DFT results

Crystal; Space group; Case; Method; Remark; Result
Ba1 F4 Pd1; I4/mcm; neutral H at an interstitial site, 24-atom supercell, elemental reference states; PBEsol; doubtful: it includes the strain energy of another functional's geometry; defect formation enthalpy ΔHf 0.29 eV
KLi4NbO5; P-1; W substituting for Nb, 1 in 4; PBEsol; -; total spin magnetic moment of the cell 1 Bohr magnetons